Calculations on cubic TaAuCuZn [No. 216] with PET-OMat-S (machine-learned potential) yield an energy of formation of 0.05 eV per atom. Calculations on monoclinic Ba₂SnGeO₆ [No. 4] with HSE yield an energy of formation of -2.23 eV per atom. With HSE, we obtain for HfZrSiP [R3m] (remark: doubtful: it includes the strain energy of another functional's geometry) an energy of formation of -0.98 eV per atom. With WC, we obtain for hexagonal TaTi₂C [No. 194] (remark: doubtful: it includes the strain energy of another functional's geometry) an energy of formation of -0.46 eV per atom. Calculations on trigonal Ga₃AlAs₂Sb₂ [No. 156] with r²SCAN yield an energy of formation of -0.34 eV per atom. Calculations on V2MoAl [Ama2] with optPBE-vdW yield an energy of formation of -0.20 eV per atom. Calculations on NaZnTeH [R-3m] with r²SCAN yield an energy of formation of -0.55 eV per atom. Calculations on tetragonal CdHgZn₂Te₄ [No. 82] with GGA-PBEsol yield an energy of formation of -0.33 eV per atom. Calculations on trigonal Ga₅B₃N₆As₂ [No. 156] with HSE yield an energy of formation of -0.18 eV per atom. With GGA-PBEsol, we obtain for rhombohedral MgLu₂HfO₆ [No. 146] an energy of formation of -3.38 eV per atom. Calculations on Al3NAs2 [I-4m2] with r²SCAN yield an energy of formation of -0.65 eV per atom. Calculations on rhombohedral In₅Al₂As₇ [No. 160] with r²SCAN yield an energy of formation of -0.44 eV per atom.